First-principles data

Task: estimate the ωB97X-D3(BJ) result for Ir(hfac)(CO)2 + H2O → IrH(hfac)(OH)(CO)2 (gas phase, oxidative addition) (hfac: hexafluoroacetylacetonate).
Answer: internuclear distance R(O-H) of the ruptured bond in the reaction product 2.58 Å, MBO(O···H) for the cleaved bond in the product 0.00, d(Ir–O) of the new bond in the product 1.98 Å, MBO of the newly formed Ir–O bond in the product 0.80, d(Ir–H) of the new bond in the product 1.57 Å and MBO of the newly formed Ir–H bond in the product 0.89